DFT results

- CsAuSe3 [C2/c], (001) surface, 3.5 Å film: HSE mean distance to the nearest neighbour 2.658 Å, distance between the film's outermost nuclei 2.692 Å, shortest distance between two atoms 2.356 Å
- Ru2PtGa3, (010) film, about 13 Å thick ({110} on the underlying cubic axes), with Cu for the outermost Ru: GGA-PBEsol work function 4.83 eV
- orthorhombic NaAg$_{3}$ZrSe$_{2}$S$_{2}$ [Cmm2, orthorhombic]: MACE-MPA-0 (machine-learned potential) shear modulus (Hill average) 12.14 GPa, Young's modulus (Hill average) 32.24 GPa, highest zone-centre vibration of the computed cell 340.7 cm⁻¹, energy of mixing from NaAg3ZrSe4 and NaAg3ZrS4 in the P-43m structure -1.665 meV/atom, Poisson's ratio (Hill average) 0.328, longitudinal speed of sound in a polycrystal 3.259 km/s
- tetragonal MgYPt$_{2}$ [P4/mmm, tetragonal], (110) surface plane, 7.3 Å film: HSE12+SOC calculated band gap 0.00 eV
- Pd3Au12In [P4/mmm], neutral In-on-Pd antisite (site 1 of 2), 32-atom cell, from the pure elements: MS1 (remark: doubtful: it includes the strain energy of another functional's geometry) formation energy -0.43 eV
- tetragonal Ta$_{2}$NbSb [P4$_{2}$/mmc, tetragonal], neutral niobium vacancy defect, 32-atom cell: r²SCAN mean outward shift of the defect site's first shell of neighbours 0.004 Å, largest shift of a host atom 0.065 Å
- tetragonal manganese aluminum [P4/mmm, tetragonal], (101) surface plane, 8.5 Å film: GGA-PBEsol surface energy 2.02 J/m²
- orthorhombic InGaNAs [Pmm2, orthorhombic], neutral indium vacancy defect, 32-atom cell: HSE density of states within about 0.4 eV of the Fermi level 0.069 states/eV per atom
- rhombohedral CoRh$_{2}$SeS$_{3}$ [R-3m, rhombohedral]: HSE03 (remark: doubtful: it includes the strain energy of another functional's geometry) energy of mixing from CoRh2S4 and CoRh2Se4 in the Fd-3m structure 5.991 meV/atom
- orthorhombic MgGaNO [Pca2$_{1}$, orthorhombic], (100) surface plane, 11.2 Å film: HSE calculated band gap 2.86 eV
- orthorhombic Sr$_{3}$Mg$_{4}$Au$_{4}$ [Immm, orthorhombic], lithium-on-gold substitution (9-fold site), 1 in 12: DFT-LDA density of states within about 0.4 eV of the Fermi level 0.500 states/eV per atom
- monoclinic Sc$_{4}$Ni$_{4}$Ga$_{3}$Si [P2/m, monoclinic]: MS-B86bl (remark: doubtful: it includes the strain energy of another functional's geometry) formation energy -0.66 eV per atom
- cubic CsVCl$_{6}$ [F-43m, cubic], molybdenum-on-vanadium substitution, 1 in 4: optPBE-vdW substitution energy 0.83 eV
- D019 MoIr$_{3}$, silver-on-iridium substitution, 1 in 18: r²SCAN density of states within about 0.4 eV of the Fermi level 0.639 states/eV per atom
- hexagonal Ba$_{2}$Zn$_{2}$SiSn [P-6m2, hexagonal]: PET-OMAD-S (machine-learned potential) elastic constant C44 27.02 GPa, Poisson's ratio (Hill average) 0.227, longitudinal speed of sound in a polycrystal 3.772 km/s, transverse speed of sound in a polycrystal 2.242 km/s, elastic Debye temperature 242.6 K
- rhombohedral CoNiCu$_{3}$ [R3m, rhombohedral], (11-20) surface plane, 5.0 Å film: AM05 net magnetic moment 0.41 μB per atom